| Compound | Space group | Case | Method | Remark | Result |
|---|---|---|---|---|---|
| ordered Hf0.5Zr0.5O2 | Pc | pair made of Ga at the Hf position and N at the O position, polar orthorhombic phase, Hf and Zr in alternate (001) planes, charge +3, spin 1/2, on the O site with 1 Hf and 2 Zr at a mean 2.11 Å, about C1 symmetry, nucleus: O with 1 N at 1.35 Å, 1 Hf at 2.16 Å and 1 Zr at 2.36 Å, 1.35 Å from the atom with the most spin | PBEsol on HSE06 geometries | - | isotropic part of the ¹⁷O hyperfine tensor -3.64 MHz; uniaxial hyperfine constant b of the oxygen-17 nucleus (A∥ = a + 2b) -21.2 MHz; ¹⁷O quadrupolar coupling constant C_Q -12.0 MHz; ∫(ρ↑ − ρ↓) dV over the atom's Voronoi cell 0.122 electrons |
| Si2Ti | Cmcm | V solute, chemical potentials bounded by the elemental phases or spontaneous vacancy formation, competing compounds not considered | PBEsol on r²SCAN geometries | not checked against measurements | equilibrium interstitial diffusion activation energy Q in the Ti-rich limit, measured from its lowest-energy site 5.25 eV; equilibrium interstitial diffusion activation energy Q in the Si-rich limit, measured from its lowest-energy site 6.20 eV |
| N on O's site near the interface of amorphous Al2O3 on amorphous InGa3Zn2O8 | - | 1.1 Å into the amorphous InGa3Zn2O8 from interface 1, at a site bonded to 2 Ga + 1 In, Fermi level at the VBM of amorphous InGa3Zn2O8, against N2 molecules and O2 molecules | HSE06 | one site in one model; includes a wider rearrangement of the stack; not converged with the cell's size; an unsure charge correction; its depth differs with its charge; not checked against measurements | defect formation energy in charge state +4 -4.20 eV |
| the transition state of the gas-phase protolysis Ta(NH2)Br4 + NH3 → Ta(NH2)2Br3 + HBr | - | singlet path, step 2 of 2 | ωB97X-D3(BJ) | - | r(H–Br) for the bond made in the reaction 1.62 angstrom; hydrogen-bromine bond order from Mayer analysis for the bond that the reaction forms 0.68 |
| bare Mo(110) slab | - | one impact of a neutral 75 eV Ar atom, normal incidence, impact parameters 0.87 Å to top-layer Mo and 0.84 Å to Mo at depth 2.1 Å, slab at 0 K, depth measured from the topmost host atom, positive inward | r²SCAN molecular dynamics | one trajectory, not a mean | increase in potential energy at t = 23.5 fs 16.20 eV; increase in potential energy at t = 41 fs 26.44 eV; increase in potential energy at t = 99.6 fs 40.36 eV; increase in potential energy at t = 159.3 fs 35.08 eV; increase in potential energy at t = 197.3 fs 29.50 eV; increase in potential energy at t = 237.6 fs 29.36 eV |
| amorphous Ga-Zn-O with Ga:Zn = 1:5 | - | O atom (bonded to 4 Zn; 3.87 Å from the defect) at an O vacancy with one H 2.3 Å away (charge -1; as H on metal; the missing O was bonded to 2 Ga and 1 Zn; the metals nearest to the vacant site are Ga at 1.6 Å, Ga at 1.8 Å, Zn at 2.5 Å, Zn at 2.9 Å and Zn at 3.3 Å) | HSE06 on r²SCAN geometries | such values missed their lab check; a learned potential made the glass; metals trap two of the electrons, and in HSE06 such forms are almost never as stable as charge +1 | nuclear quadrupole coupling constant C_Q of ¹⁷O -1.47 MHz |
| B diffusion along the coincidence interface of Rh(111) with N-terminated TiN(111) | - | matched at 16:13 surface cells, rotated by 13.9°, TiN strained by -0.4% and -0.4% | r²SCAN | this method missed its lab check; an idealized interface | ΔE_sub of B relative to the most stable B state there 0.28 eV; energy difference between interstitial B and the most stable state of B there 0.00 eV |
| amorphous Ta2O5 with 4.7 OH per nm² | - | reaction O-Zr(NEtMe)3* + H2O → O-Zr(NEtMe)2(OH)* + HNEtMe (co-reactant's ligand exchange; following O-H* + Zr(NEtMe)4 → O-Zr(NEtMe)3* + HNEtMe; the grafted Zr is bonded to one O and one OH of the surface), 1.27 nm² cell | ωB97M-V//r²SCAN+rVV10 | not checked against measurements; one patch of a glass that a learned potential made; other bonds change too | reaction energy from separated reactants to separated products -0.26 eV; energy of reaction from isolated reactants to adsorbed products, before any product desorbs -1.31 eV; E_des (product) 1.06 eV |
| amorphous In-Ga-Zn oxide (In:Ga:Zn = 3:2:1) | - | O atom (neighbours Ga at 1.85 Å (which has 4 O), In at 2.16 Å (6 O), Ga at 2.19 Å (5 O), In at 2.42 Å (6 O)), defect-free, quenched sample 6, 1 eV broadening, energy scale calibrated to ZnO's measured peak | r²SCAN with a full core hole | such values missed their lab check; a learned potential made the glass | leading-edge position of the O K-edge XAS at σ_abs = 0.25 Mb 531.98 eV; normalized first moment of the O K-edge XAS spectrum over 528–548 eV 538.38 eV; location of the 1st of 2 maxima in the O K-edge absorption cross-section 533.7 eV; O K-edge XAS peak position (peak 2 of 2) 539.3 eV |
| rhombohedral perovskite AlLaO3 | - | missing Al atom, overall spin moment 3 μB when the defect charge is +2, 2 μB when it is +1 | DD-r²SCAN + one-dimensional multiphonon theory with HSE06 coupling | the same atoms are lower as another defect; the spin is unsure; from an extrapolated curve; such values missed their lab check badly, and real capture can be far faster | σ_p (direct multiphonon, 300 K, q = +1) 3.9e-16 cm² |
| H interstitial close to the Ge(001)/SiO2 interface | - | within amorphous SiO2, 1.0 Å off interface 2, attached to 1 O in charge state q = +1, to 1 Ge in charge state q = -1 | r²SCAN | one site in one model; shallow levels aren't counted | q for all E_F within the Ge band gap 1 e |
| HfSiO4 | I41/amd | Ti on Hf's site, charge -2, spin 1, about Cs symmetry, nucleus: O with 1 Si at 1.60 Å, 1 Hf at 2.15 Å and 1 Ti at 2.19 Å, 2.19 Å from the atom with the most spin, mean of 2 alike | r²SCAN on HSE06 geometries | in a test radical the isotropic part was over 25% off the all-electron value | isotropic part of the ¹⁷O hyperfine tensor 0.44 MHz; uniaxial hyperfine constant b of the oxygen-17 nucleus (A∥ = a + 2b) 0.40 MHz |
| hydroxyl-terminated wurtzite ZnO(0001) with bridging OH at a surface density of 5.6 nm⁻² | - | Sn atom (in C5H15N2Sn; bonded to 2 N and C, and to 2 O of the surface) of the adsorbed product of the step O-H* + SnMe(NMe2)3 → O-SnMe(NMe2)2* + HNMe2, θ = 0.92 nm⁻² | PBEsol ΔSCF on r²SCAN+rVV10 geometries | not checked against measurements; the slab has an unscreened polarization field; the product may have lower forms | core-level Sn 3d5/2 binding-energy shift (relative to Sn bonded to 3 N and C in gaseous SnMe(NMe2)3) -2.35 eV |
| cleavage of the Sc–O bond by HF in water for the ScF2(H2O)-OSc(OH)2(H2O) cluster model of Sc2O3 | - | 3 additional explicit water molecules, 1 M etchant, pathway in which the metal first binds the incoming group | ωB97M-V/SMD//B3LYP-D4 | this method missed its lab check; the metal has fewer neighbors than in many solids, so may react far more easily than its film; the metal may hold too few waters; ωB97M-V's barriers on metals are below measured ones; forms with a further bridge, which can be much lower, were left out | log10 of the reaction rate per bond in 1/s from the Eyring equation at 25 °C with 1 M etchant 4.3 |
| Si dangling bond with two Si and one O back bonds near the Si(001)/Al2O3 interface | - | 0.6 Å into the Si from interface 2, the lower (001) face of Si against Al2O3, total charge 0, reaction: Si• + HF → Si-F + H | HISS | one path at one site in one model; the released atom ends up bonded, not free; an end point may not be fully relaxed; the path dips below its start; not checked against measurements | ΔE_IS vs. DB⁰ + HF(g) -0.09 eV |
| clean (0001) surface of ruthenium | - | surface Ru atom (bonded to H and 9 Ru; level with the adsorbate-free surface's top heavy atom) beside intact adsorbed 2,2,6,6-tetramethyl-3,5-heptanedione (enol), θ = 0.63 nm⁻² | RPBE ΔSCF on r²SCAN+rVV10 geometries | its lab check passed, but had no case like this | Ru 3d5/2 binding energy (referenced to the Fermi level, calibrated to one measured line) 279.63 eV; ΔE_B(Ru 3d5/2) relative to the substrate line -0.37 eV |
| a free-standing (101) film of 6 cation layers cut from tetragonal (P42/nmc) ZrO2 | - | indexed on a 3.6 × 3.6 × 5.2 Å cell, bare, doped with 1 Sn for Zr per 45 Å² cell, dopants in the outermost cation layer | PBEsol on r²SCAN+rVV10 geometries | the same calculation in r2SCAN+rVV10 missed its lab check | segregation energy from the film's middle (negative if favorable) -0.146 eV per Sn |
| Cu | Fm-3m | random distribution of Hf on the Cu sublattice, concentration of 2.9 per 100 host sites | PBEsol | - | density 9.58 g cm⁻³; volume change relative to the perfect crystal with the same number of lattice sites (uncertainty at least 0.5 percentage points) 2.9 % |
| cleavage of the Ge–Si bond by HF in water for the Ge(SiH3)(OH)2-SiH3 cluster model of SiGe | - | 4 extra explicit H2O, [etchant] = 1 M, direct route, no adduct | r²SCAN-D4/SMD//B3LYP-D4 | this method missed its lab check | Gibbs free energy of the reactant complex relative to the separated reactants at 25 °C 11.6 kJ mol⁻¹; G(TS1) − G(separated reactants) for Ge-F formation and Ge-Si cleavage at 25 °C 139.5 kJ mol⁻¹; ΔG of the intermediate vs. separated reactants (bond broken, new group bound to the center, 25 °C) 133.1 kJ mol⁻¹; Gibbs free energy of TS2 (2 H transfers) relative to the separated reactants at 25 °C 127.7 kJ mol⁻¹; ΔG(separated reactants → product complex) at 25 °C -14.5 kJ mol⁻¹ |
| monoclinic O2Zr | - | pair made of Cl at the O position and N at the O position, charge -1, spin 1/2, on the O site with 4 Zr at a mean 2.21 Å and the O site with 3 Zr at a mean 2.09 Å, about C1 symmetry, nucleus: Zr with 6 O at 2.10 to 2.28 Å and 1 Cl at 2.42 Å, with the most spin | r²SCAN on HSE06 geometries | not checked against measurements | C_Q(⁹¹Zr) -22.0 MHz |
| interstitial hydrogen close to the interface between Al2SiO5 and GaN(0001) | - | interface 2: N-polar GaN (000-1) vs. amorphous Al2SiO5, site 3.3 Å inside the Al2SiO5, bonded to 1 O when charged +1, to 2 Al when charged -1, Fermi level at the GaN valence-band top, with respect to H2 molecules | HISS | one site in one model; includes a wider rearrangement of the stack; not converged with the cell's size; not checked against measurements | defect formation energy in charge state -1 3.52 eV |
| wurtzite AlN | P63mc | pair made of Ge at the Al position and S at the N position, ground-state configuration in each charge state | HSE06 | the pair may not be bound; not checked against measurements | ε(+2/0) − E_VBM at ΔV/V = -1.5% (hydrostatic) 3.914 eV; ε(+2/0) − E_VBM at ΔV/V = +1.5% (hydrostatic) 3.826 eV; Fermi level above E_V at which the stable charge state changes between +2 and 0, with -2% biaxial strain in the (001) plane 4.050 eV; Fermi level above E_V at which the stable charge state changes between +2 and 0, with +2% biaxial strain in the (001) plane 3.662 eV; thermodynamic transition level (+2/0) relative to the valence band maximum, uniaxial stress along [100] giving -1% strain, energetically preferred orientation 3.908 eV; thermodynamic transition level (+2/0) relative to the valence band maximum, uniaxial stress along [100] giving +1% strain, energetically preferred orientation 3.828 eV |
| RhAl | Pm-3m | Zn migration by the vacancy mechanism, on Al's site, paired with a vacancy of Al | r²SCAN | - | Bader charge on Zn at the saddle point 0.44 e; μ(Zn) at the transition state 0 μ_B; relaxation volume at the saddle point 0.6 Å^3; minimum Zn-Rh distance at the transition state 2.59 angstrom; minimum Zn-Al distance at the transition state 2.95 angstrom |
| diamond(111) with 1 ML of H (one on each surface C atom) | - | band of the antisymmetric Si-C stretch of CH3 bonded to Si (2 modes per cell) at the reacting site after the step C-H* + SiMe3(NMe2) → C-SiMe3* + HNMe2, A_cell = 0.9 nm² | PBEsol | the product may have lower forms | mean bond length ⟨r⟩ of the stretching bonds 1.902 angstrom |
| the transition state of the gas-phase protolysis Ti(NH2)CpCl2 + NH3 → Ti(NH2)2CpCl + HCl | - | singlet path, step 2 of 2 | ωB97X-D3(BJ) | - | imaginary-mode wavenumber (magnitude) 283 1/cm; sum of Hirshfeld atomic charges Σq over the fragment from reactant 1 0.00 e |
| SiO2-on-silicon system with (110) substrate orientation | - | interstitial H (charge +1; 1.3 Å into the Si from the interface; nearest its centre are H at 0.0 Å, Si at 1.6 Å and Si at 1.6 Å) in a stack | PBEsol on HSE06 geometries | atoms' shifts narrowly missed their lab check; one small model of the interface | initial-state Si 2p binding energy shift due to the defect, for a single atom 3.8 Å from the defect centre 0.40 eV |
| clean (111) surface of iridium | - | F atom (in F5W; bonded to W; F-W 1.89 Å) of the adsorbed product of the step WF6 → WF5* + F*, θ = 0.98 nm⁻² | r²SCAN on r²SCAN+rVV10 geometries | the product may have lower forms | Bader atomic charge q(F) in the electronic ground state -0.58 e |
| model 2 of an amorphous SiO2 film on amorphous InGaZnO4 | - | Ga atom (bonded to 3 O at 1.82 to 1.96 Å and 1 N at 1.91 Å; bonded to the added N; 4.1 Å into the amorphous InGaZnO4 from the interface) at an O vacancy with added N (charge +1; 2.2 Å into the amorphous InGaZnO4 from the interface) in a stack | HSE06 | one small model of the interface; includes a wider rearrangement of the stack; atoms move off their sites | IAO-derived net atomic charge q(Ga) in the ground state 1.02 e |
| amorphous In-Zn oxide (In:Zn = 1:2) | - | O atom (of a hydroxyl; neighbours Zn at 1.96 Å (which has 5 O), Zn at 2.02 Å (4 O), Zn at 2.03 Å (4 O); H at 0.968 Å; 0.97 Å from the defect) at interstitial H (charge +1; as a hydroxyl; nearest metals Zn at 2.5 Å, Zn at 2.6 Å, Zn at 2.6 Å, Zn at 2.7 Å and Zn at 2.9 Å) | r²SCAN ΔSCF | a learned potential made the glass; without the cell's charged background, about 0.2 eV higher per unit of positive charge | O 1s XPS binding energy shift vs. the mean over O atoms in the defect-free film 1.91 eV |
| aqueous-phase [Ru(C2H3O2)(OH)3(H2O)2] | - | octahedral, triplet, ligand bound by 1 carboxyl O; ligand, in any protonation state: acetate | B3LYP-D4/C-PCM with no outer waters | - | O-H bond distance (most positive H) 0.973 angstrom; zero-point energy 371.9 kJ mol⁻¹; number of atoms coordinated to Ru 6 |
| a-In–Ga–Zn–O with cation ratio In:Ga:Zn = 1:3:2 | - | O atom (neighbours Zn at 1.84 Å (which has 4 O), Ga at 1.96 Å (4 O), In at 2.11 Å (5 O), Zn at 2.16 Å (5 O); 2.35 Å from the defect) at interstitial H (charge -1; as H on metal; nearest metals Ga at 1.8 Å, In at 2.1 Å, Ga at 2.5 Å, Zn at 2.6 Å and Ga at 2.6 Å) | r²SCAN | such values missed their lab check; a learned potential made the glass; usually not the lowest form at this charge | nuclear quadrupole coupling constant C_Q of ¹⁷O 2.57 MHz; electric field gradient asymmetry parameter 0.52 |
| θ-TaN(0001), with a full layer of NH in the places of the next N | - | reaction N-Ta(NMe2)4* + N → N-Ta(NMe2)3(NMeCH2)* + NH (hydrogen abstraction by a radical; following N-H* + Ta(NMe2)5 → N-Ta(NMe2)4* + HNMe2; the grafted Ta is bonded to one N of the surface), lateral cell area of 0.89 nm² | rev-vdW-DF2//r²SCAN+rVV10 | not checked against measurements; its electronic state is in doubt | reactant adsorption energy (negative if bound) -0.44 eV; reaction energy from separated reactants to separated products -0.06 eV; energy of reaction from isolated reactants to adsorbed products, before any product desorbs -1.07 eV; E_des (product) 1.01 eV |